DFT results

With HSEsol, we obtain for BaMgIn<sub>3</sub> (I-4m2) (at 1 GPa) a N(E) within ~0.2 eV of E<sub>F</sub> of 0.260 states/eV per atom.
Calculations on VRu<sub>3</sub> (P6<sub>3</sub>/mmc) with BLYP yield a N(E) within ~0.2 eV of E<sub>F</sub> of 1.362 states/eV per atom.
With r2SCAN meta-GGA, we obtain for SrNiPdSi (P-6m2) a N(E) within ~0.2 eV of E<sub>F</sub> of 0.521 states/eV per atom and an E − E(R3m) of -1.05 meV/atom.
Calculations on SrAuAs (P-6m2) (at 2 GPa) with GGA-PBEsol yield a N(E) within ~0.2 eV of E<sub>F</sub> of 0.156 states/eV per atom.
With DFT-LDA, we obtain for Cd2OSe (P4/nmm) a N(E) within ~0.2 eV of E<sub>F</sub> of 0.169 states/eV per atom.
Calculations on Pt7Cu (Fm-3m) (at 5 GPa) with r2SCAN meta-GGA yield a N(E) within ~0.2 eV of E<sub>F</sub> of 1.134 states/eV per atom.
With r²SCAN+rVV10, we obtain for NiSe<sub>2</sub> (P-3m1) a N(E) within ~0.2 eV of E<sub>F</sub> of 0.440 states/eV per atom and a mean Fermi velocity ⟨v<sub>F</sub>⟩ of 4.935 10⁵ m/s.
With BLYP, we obtain for Ni6In2SnSb (P-6m2) a N(E) within ~0.2 eV of E<sub>F</sub> of 0.592 states/eV per atom.
Calculations on RuPtCoAl<sub>3</sub> (P4mm) (+3% biaxial strain in the (001) plane, other dimensions held) with r2SCAN meta-GGA yield a N(E) within ~0.2 eV of E<sub>F</sub> of 0.298 states/eV per atom, a spin polarization near E<sub>F</sub> of -2.54 % and a max. atomic spin moment m<sub>s</sub> of 0.783 Bohr magnetons.
With optB88-vdW, we obtain for MgScPt<sub>4</sub>Ga<sub>2</sub> (Amm2) (on the lattice of MgScPt4Si2) a N(E) within ~0.2 eV of E<sub>F</sub> of 0.322 states/eV per atom.
Calculations on Sc<sub>3</sub>Ru<sub>2</sub>Ga (P4/mmm) with HSE06 hybrid DFT yield a N(E) within ~0.2 eV of E<sub>F</sub> of 0.357 states/eV per atom, a G<sub>H</sub> of 66.73 GPa, an E<sub>VRH</sub> of 169.8 GPa, a C<sub>11</sub> of 229.8 GPa, a C<sub>12</sub> of 72.99 GPa and a C<sub>13</sub> of 84.33 GPa.
Calculations on Sc<sub>2</sub>Ti<sub>2</sub>Ir<sub>3</sub> (R-3m) (+3% uniaxial strain along [1-100]) with r2SCAN meta-GGA yield a N(E) within ~0.2 eV of E<sub>F</sub> of 0.375 states/eV per atom, an energy relative to the unstrained structure of 8.376 meV/atom and a uniaxial stress σ (positive in tension) of 5.123 GPa.